Formula  Space group  System  Functional  Remark  Result
bare Al(111)  -  F atom (bonded to W; F-W 1.84 Å; one of 2 alike) of intact adsorbed WF6, coverage 0.91 per nm²  r2SCAN on r2SCAN+rVV10 geometries  partly dissociated, with a bond stretched by over 18%; at best metastable, as a reacted form is lower  Bader charge on F in the ground state -0.60 e; net Bader charge of the core-ionized fluorine atom, core-hole charge included 0.02 e; adsorbate Bader electron gain in the core-hole state (overstates charge transfer) 0.80; max–min spread in initial-state F 1s chemical shifts among like atoms 0.12 eV
HfO2  Pca21  F on O's site next to N on O's site, charge -1, spin 1/2, on the O site with 3 Hf at a mean 2.10 Å and the O site with 4 Hf at a mean 2.18 Å, about C1 symmetry, nucleus: O with 3 Hf at 2.03 to 2.15 Å, 2.15 Å from the atom with the most spin  HSE06  this charge is never the stable one; the electron may be partly the host's own  p contribution to the site's PAW-sphere spin magnetisation 0.021 electrons
Si(110), with one H on each top Si atom, then modified (added H: 9.6 per nm²)  -  recoil ejection of SiH3 from the surface, kick along the outward normal to the group SiH3 as a whole, which has 1 Si-Si bond to the surface and whose Si lies 2.44 Å below the highest atom, 1.25 nm² cell at 0 K, one trajectory after a recoil of 8.292 eV  r2SCAN molecular dynamics  -  out-of-plane translational kinetic energy of the SiH<sub>3</sub> group at time 7.39 fs 7.87 eV; out-of-plane translational kinetic energy of the SiH<sub>3</sub> group at time 14.99 fs 7.12 eV; out-of-plane translational kinetic energy of the SiH<sub>3</sub> group at time 22.61 fs 6.75 eV; out-of-plane translational kinetic energy of the SiH<sub>3</sub> group at time 29.8 fs 6.64 eV; out-of-plane translational kinetic energy of the SiH<sub>3</sub> group at time 37.55 fs 6.54 eV; out-of-plane translational kinetic energy of the SiH<sub>3</sub> group at time 45.65 fs 6.30 eV
otherwise H-covered Si(110)  -  reaction F* + H* → HF(g) (recombinative desorption) at two top atoms that face each other across a trough (Ge-F and Ge-H), 1.25 nm² cell  r2SCAN+rVV10  not checked against measurements  ΔE to the non-interacting products (reaction energy) 2.11 eV; reaction energy, final state = products on the surface before desorption 1.90 eV; E<sub>des</sub> of the gaseous product 0.21 eV
gaseous C2F5Cl  -  name: chloropentafluoroethane  binary-encounter-Bethe (BEB) theory on G0W0 levels//ωB97X-D3(BJ)  not checked against measurements  electron energy at the ionization cross section maximum 107 eV
reactant complex of the gas-phase protolysis Ru(Me-amd)2(CO)2 + (CH3)2NNH2 → Ru(CH3N(CH3)NH)(Me-amd)(CO)2 + HMe-amd  -  singlet; HMe-amd: N,N'-dimethylacetamidine, Me-amd: N,N'-dimethylacetamidinate  PBE0-D3(BJ)//ωB97X-D3(BJ)  not checked against measurements  enthalpy at 298 K with respect to the infinitely separated reactants -27.6 kJ mol⁻¹
In-Zn-O in the amorphous phase (In:Zn at. ratio 2:1)  -  H atom (neighbours In at 1.90 Å (which has 3 O), In at 2.00 Å (5 O); nearest O at 2.80 and 2.85 Å) at an O vacancy holding one H (charge 0; as H on metal; the missing O was bonded to 3 In; nearest metals In at 1.8 Å, In at 2.3 Å, In at 2.3 Å, Zn at 3.1 Å and In at 3.5 Å)  HSE06 on r2SCAN geometries  a learned potential made the glass; it may ionize in a larger cell; this form is never the stable one in HSE06  N<sub>s</sub>↑ − N<sub>s</sub>↓ in the atom's PAW sphere 0.055 electrons
amorphous phase of In-Ga-Zn-O with 1:3:2 cation stoichiometry  -  O vacancy with one H 4.2 Å away (charge 0; as H on metal; the missing O was bonded to 2 In and 1 Ga; the metals nearest to the vacant site are Ga at 1.9 Å, Zn at 1.9 Å, Zn at 2.3 Å, In at 3.1 Å and Ga at 3.8 Å)  r²SCAN  not checked against measurements; a learned potential made the glass; this form is never the stable one in HSE06  overall ESR hyperfine broadening from In, Ga and H nuclei (standard deviation σ) 26.5 mT; standard deviation of the full EPR spectrum due to In, Ga and H hyperfine splittings excluding the largest-contributing nucleus 10.7 mT; normalized participation ratio of the spin density (~170-atom cell) 0.050
reaction IrCp(CO)2* → Ir(CO)2* + (Cp)* on Ir(111) precovered with 5.0 O per nm²  -  1.61 nm² cell  harmonic transition-state theory on optB88-vdW//rev-vdW-DF2  the same calculation in rev-vdW-DF2 missed its lab check on clean surfaces' barriers; an adsorbate's ring lies on the surface, and has nearly left its metal; DFT didn't follow the whole path; may be too fast, as any rise to the separated fragments isn't counted  200 °C forward rate constant, log10(k/s⁻¹) 8.4; 300 °C forward rate constant, log10(k/s⁻¹) 9.2; 400 °C forward rate constant, log10(k/s⁻¹) 9.8
α-cristobalite SiO<sub>2</sub> cut along the (101) plane and hydroxylated to 4.9 Q³ Si–OH groups per nm²  -  etch step (*O)3SiF + HF(g) → (*O)2SiF2 + *OH (HF breaking the Si-O back bond; biaxially strained by +2%), 1.70 nm² cell  HSE06-D3(BJ)//r2SCAN+rVV10 with a ωB97M-V cluster correction  r2SCAN+rVV10 missed its lab check on barriers; a higher saddle may lie on the way  ΔE‡ relative to the adsorbed reactants 1.64 eV; transition-state energy relative to the separated reactants 0.93 eV; E<sub>a</sub>,rev 1.00 eV
MgO  -  F<sub>O</sub>–F<sub>O</sub> center, charge +1, spin 1/2, about D2h symmetry, nucleus: O with 6 Mg at 2.02 to 2.14 Å, 2.02 Å from the atom with the most spin, mean of 4 alike  PBEsol on HSE06 geometries  this charge is never the stable one; the sign means little, as η is near 1  ¹⁷O nuclear quadrupole coupling e²Qq/h -0.27 MHz
polar Pca2₁ phase of ZrO<sub>2</sub> with 9.38 cat.% La and 9.38 cat.% V  -  stress-free, one quasi-random Zr26La3V3O64 cell, uniform polarization reversal with oxygen crossing the cation planes, through Pbcm  HSE06 on r2SCAN+rVV10 geometries  not checked against measurements; the polar phase is strongly distorted  energy barrier for polarization reversal 136.1 meV per formula unit
tetragonal rutile O<sub>2</sub>Sn  -  Cu<sub>i</sub>, charge +2, 1 unpaired electron, no free-carrier scattering, 1e20 defects/cm³  PBEsol (partly with r2SCAN force constants) + T-matrix and Boltzmann transport  the same calculation in r2SCAN missed its lab check on dopants that give free carriers; the defect's scattering is probably a little low; leaves out scattering by the defect's spin or reorientation  ⟨τ<sub>ph</sub>-def⁻¹⟩ at 1.5 THz 6.7 ns⁻¹; ⟨τ<sub>ph</sub>-def⁻¹⟩ at 2 THz 34 ns⁻¹; ⟨τ<sub>ph</sub>-def⁻¹⟩ at 3 THz 97 ns⁻¹; ⟨τ<sub>ph</sub>-def⁻¹⟩ at 4 THz 100 ns⁻¹; ⟨τ<sub>ph</sub>-def⁻¹⟩ at 6 THz 120 ns⁻¹; ⟨τ<sub>ph</sub>-def⁻¹⟩ at 8 THz 110 ns⁻¹
single Zn adatom at a close-packed step of Au(100)  -  -  PBEsol  the same calculation in r2SCAN+rVV10 missed its lab check on barriers  terrace migration energy for hopping, upper terrace 0.713 eV; energy barrier for hops parallel to the step, at its lower edge 0.548 eV; energy barrier for an adatom at the upper step edge to hop down to the lower terrace 0.781 eV; additional step-edge barrier for hopping down, taken as descent saddle energy minus terrace saddle energy 0.103 eV; descent saddle-point energy for the exchange mechanism, relative to the upper-edge adsorption site 0.541 eV; E<sub>ES</sub> (exchange), descent saddle relative to terrace saddle -0.136 eV
pristine Ru(0001) slab  -  band of the symmetric stretch of H bonded to Ru and Si (mixed with the antisymmetric stretch of H bonded to Ru and Si; 2 modes per cell) at the reacting site before the step SiH2Cl* → SiH2* + Cl* (earlier: SiH2Cl2 dissociates at its bond to Cl), 1.0 nm² cell  r2SCAN+rVV10  such values missed their lab check in r2SCAN+rVV10; two H had left the Si atom beforehand, which the equation doesn't show  harmonic wave number of the lowest-energy mode in the band 1838 1/cm; harmonic vibrational frequency of the band's highest mode 1843 1/cm
theta-Al<sub>2</sub>O<sub>3</sub>  -  N<sub>O</sub>–V<sub>Al</sub> center, charge -1, spin 1/2, on the Al site with 4 O at a mean 1.77 Å and the O site with 3 Al at a mean 1.79 Å, about C1 symmetry, nucleus: O with 3 Al at 1.76 to 1.89 Å, 3.12 Å from the atom with the most spin  r2SCAN on HSE06 geometries  this charge is never the stable one  ¹⁷O nuclear quadrupole coupling e²Qq/h 2.55 MHz; site spin magnetisation (Voronoi-cell integration) 0.016 electrons
amorphous HfOF<sub>2</sub> model  -  reaction Hf* + PMe3(g) → Hf(PMe3)* at a top Hf atom (originally bonded to 6 F), 1.39 nm² cell  RPBE//r2SCAN+rVV10  not checked against measurements; one site of one small amorphous model  energy of reaction for ligand uptake -0.39 eV
erbium-doped ZrO<sub>2</sub> in the polar Pca2_1 phase, Er on 6.25% of cation sites with compensating V_O on 1.56% of O sites  -  (001) film at +2% biaxial strain, one quasi-random Zr30Er2O63 cell, uniform polarization reversal through the tetragonal structure  r2SCAN+rVV10  not checked against measurements; the tetragonal structure is no minimum here, so the path may pass by others  energy barrier for polarization reversal 32.7 meV per formula unit; energy of the switched state relative to the initial state, with the dopant sites unchanged 11.0 meV per formula unit; spontaneous polarization P<sub>s</sub> (half the switched charge along c) 41.3 μC/cm²
activated complex of the gas-phase ligand exchange MoF<sub>5</sub> + SiH<sub>3</sub>N(CH<sub>3</sub>)<sub>2</sub> → Mo(N(CH<sub>3</sub>)<sub>2</sub>)F<sub>4</sub> + SiH<sub>3</sub>F  -  doublet path  ωB97X-V  -  length of the forming Si–F bond 1.78 Å; MBO(Si···F) for the bond being formed 0.62
zinc-blende GaAs  F-43m  B on Ga's site next to O on As's site, charge +1, Cs symmetry, local vibrational mode: the 4th highest of 4  r²SCAN  the structure may be metastable in r2SCAN  harmonic ¹⁶O → ¹⁸O isotope shift for the defect O atom -6.4 1/cm; harmonic vibrational frequency shift on substituting ¹⁰B for the defect's ¹¹B 9.3 1/cm
otherwise H-covered Ge(001)-2×1  -  reaction Br* + H* → HBr(g) (recombinative desorption) at neighbouring atoms of two dimers in one row (Ge-Br and Sn-H), 2.56 nm² cell  r2SCAN+rVV10  the saddle may be that of another motion  TS distance between the Br and H atoms that become bonded 1.43 Å; TS bond length of the Sn–H bond that is cleaved 4.16 Å; TS bond length of the Ge–Br bond that is cleaved 2.95 Å; ν<sub>i</sub>(TS), lower bound 128 1/cm
In-Zn-O in the amorphous phase (In:Zn at. ratio 1:3)  -  O atom (of a hydroxyl; neighbours Zn at 2.07 Å (which has 4 O), In at 2.22 Å (6 O), In at 2.35 Å (6 O); H at 0.974 Å; 0.97 Å from the defect) at interstitial H (charge +1; as a hydroxyl; nearest metals Zn at 2.4 Å, In at 2.5 Å, Zn at 2.5 Å, In at 2.6 Å and Zn at 3.0 Å)  HSE06 ΔSCF on r2SCAN geometries  a learned potential made the glass; without the cell's charged background, about 0.2 eV higher per unit of positive charge  ΔBE(O 1s) relative to the O mean in the defect-free film 2.10 eV
gaseous TeO2Br2  -  name: dibromodioxotellurium  binary-encounter-Bethe (BEB) theory on G0W0 levels//ωB97X-D3(BJ)  not checked against measurements  rate coefficient for ionization by electron impact (Maxwell–Boltzmann distribution, k_BT_e = 2 eV) 2.4e-16 m³/s; rate coefficient for ionization by electron impact (Maxwell–Boltzmann distribution, k_BT_e = 3 eV) 2.4e-15 m³/s; rate coefficient for ionization by electron impact (Maxwell–Boltzmann distribution, k_BT_e = 5 eV) 1.8e-14 m³/s; rate coefficient for ionization by electron impact (Maxwell–Boltzmann distribution, k_BT_e = 10 eV) 9.9e-14 m³/s
hcp Co  P6<sub>3</sub>/mmc, No. 194  vacancy-mediated palladium diffusion on the cobalt sublattice, path: the lowest for long-range travel  RPBE  a rival form or path lies close; this method missed its lab check  diffusion barrier at -1.5% volume change under isotropic (hydrostatic) strain 0.920 eV; diffusion barrier at +1.5% volume change under isotropic (hydrostatic) strain 0.855 eV; E<sub>m</sub> at -2% biaxial (001) in-plane strain 0.922 eV; E<sub>m</sub> at +2% biaxial (001) in-plane strain 0.833 eV; diffusion barrier for the most favourable orientation under uniaxial [100] loading, strain -1% 0.847 eV; diffusion barrier for the most favourable orientation under uniaxial [100] loading, strain +1% 0.849 eV
hydroxyl-terminated bixbyite In<sub>2</sub>O<sub>3</sub>(111) with 3.4 bridging OH groups per square nanometer  -  surface O atom (bonded to 2 H and In; donating an H bond to O; 0.5 Å above the adsorbate-free surface's top heavy atom) beside reacted acetylacetone (enol) (split into C5H7O2 (on In) and H (on O)), coverage 0.56 per nm²  r2SCAN on r2SCAN+rVV10 geometries  other products may be lower  Bader charge on O in the ground state -1.30 e; net Bader charge of the core-ionized oxygen atom, core-hole charge included -0.90 e
gaseous CF2I2  -  name: difluorodiiodomethane  binary-encounter-Bethe (BEB) theory on G0W0 levels//ωB97X-D3(BJ)  not checked against measurements  electron-impact TICS at 10 eV 0.0206 Å²; electron-impact TICS at 12 eV 1.07 Å²; electron-impact TICS at 15 eV 3.22 Å²; electron-impact TICS at 20 eV 6.25 Å²; electron-impact TICS at 30 eV 10.4 Å²; electron-impact TICS at 50 eV 13.4 Å²
diffusion of the pair of substitutional B and a vacancy on Si sites along the (211) twin boundary in C11b WSi2  -  -  RPBE  not checked against measurements  segregation energy referenced to the identical defect in bulk WSi<sub>2</sub> (negative values favor segregation) -1.59 eV
a rearranged form of hydroxylated hexagonal La2O3(0001), with OH, after adsorbing 3.3 HCl per nm²  -  1.20 nm² cell  r2SCAN+rVV10  a rebuilt layer, which a real surface needn't reach  pre-modification mean Bader charge, lifted surface La bonded to 2 added Cl 2.10 e; mean Bader charge after the modification, lifted surface La bonded to 2 Cl of the added atoms 2.17 e; mean intact La–O back-bond length prior to modification for a raised surface La atom that binds 2 added Cl 2.463 Å; average length of the intact La–O back bonds after surface modification (lifted surface La bonded to 2 added Cl) 2.487 Å
polar orthorhombic (Pca21) HfO2 with La on 6.25% of the cation sites and Nb on 6.25% of the cation sites  -  clamped to the polar phase's (001) plane at 0% biaxial strain, in its own lowest orientation, one quasi-random Hf28La2Nb2O64 cell  HSE06 on r2SCAN+rVV10 geometries  not checked against measurements  energy of the highest filled state with respect to the polar Pca2_1 film's, with the anions as the alignment reference 0.00 eV; conduction band edge relative to that of the polar Pca21 film, with levels aligned at the anions 0.00 eV
In-Ga-O in the amorphous phase (In:Ga at. ratio 1:1)  -  Ga atom (bonded to 5 O at 1.84 to 2.00 Å), defect-free, quenched sample 5  r2SCAN with semicore states  such values missed their lab check; a learned potential made the glass  ⁷¹Ga quadrupolar coupling constant C_Q 8.3 MHz
surface step SiBr<sub>2</sub>CH<sub>3</sub>* → CH<sub>3</sub>* + SiBr<sub>2</sub>* on molybdenum/silicon-terminated tetragonal MoSi<sub>2</sub>(110)  -  -  optB88-vdW//rev-vdW-DF2  not checked against measurements  reaction energy at infinite separation of the adsorbed species 0.52 eV
the aqueous cleavage of the Si-O bond of Si(OSiH3)F2-OSiH3 (a cluster model of SiO2) by acid hydrolysis with H3O⁺  -  4 further explicit waters, etchant at 1 mol/L, associative path  PBE0-D3(BJ)/SMD//B3LYP-D4  this method missed its lab check; probably too high, as the hydronium must stay beside the bond  effective activation Gibbs energy at 25 °C (maximum rise above the lowest preceding minimum, reactants included) 65.5 kJ mol⁻¹; lg(k/s⁻¹) per bond from Eyring theory at 25 °C and c(etchant) = 1 mol/L 1.3